First-principles data

potassium zinc phosphide (KZnP), thin film exposing the (11-20) face, around 8 Å in thickness | N12-SX | calculated direct band gap: 2.277 eV
Sr2ZrO4 (Pbam), (010) surface, 5.1 Å film | r2SCAN+rVV10 | calculated direct band gap: 3.377 eV
SrYAgSTe2 (Cmcm), (010) surface, 14.3 Å film | HISS | calculated direct band gap: 1.935 eV
ordered In0.2Ga0.8As0.8Sb0.2 (Cm), (010)-oriented surface, film thickness 4.1 Å | HISS | calculated direct band gap: 2.459 eV
TeSe2 (C2/m), ultrathin sheet, 3L | LDA | calculated direct band gap: 1.097 eV
anatase TiO2 (I41/amd) | HSE06 | calculated direct band gap: 3.960 eV; vs expt.: smallest direct gap = 3.5 eV (anatase)
Ga3NAsSb (Imm2), (100)-oriented surface, film thickness 11.2 Å | HSE06 (remark: doubtful: the gap is so narrow that the bands may be crossed or inverted) | calculated direct band gap: 0.207 eV
cesium rubidium palladium sulfide (CsRbPdS2) (Imm2) | HSE03 | calculated direct band gap: 2.497 eV | hole eff. mass (directional harmonic avg.): 1.186 mₑ